Computed values

GGA-PBEsol run on Cu3InSn3Bi in Pmm2 finished: density of states within about 0.2 eV of the Fermi level = 0.358 states/eV per atom
r2SCAN meta-GGA run on ordered ScZr3As0.5P1.5 in Amm2 finished: energy of formation = -1.10 eV per atom